Calculated properties

r2SCAN+rVV10 predicts that Sr2MnFeO6 (P4/mmm) (sheared by +2.25% between the [110] and [001] axes) has a magnetic moment of 0.70 μ_B/atom.
DFT-PBEsol predicts that Ca3VCAs2 (P-6m2) has a magnetic moment of 0.32 μ_B/atom.
DFT-PBEsol gives L21 TmAg2In a magnetic moment of 0.35 μ_B/atom.
PBE+U gives Cd2Fe2Ta2O9 (P-3c1) a magnetic moment of 0.53 μ_B/atom.